Simulation summary

Task: estimate the r²SCAN with semicore states result for an O atom (bonded to 1 In and 3 Zn at 1.97 to 2.10 Å) in amorphous oxide with a metal composition of In:Ga:Zn = 2:1:3 (quenched structure 7, no defects) (remark: such values missed their lab check; a learned potential made the glass).
Answer: oxygen-17 quadrupolar coupling C_Q -2.90 MHz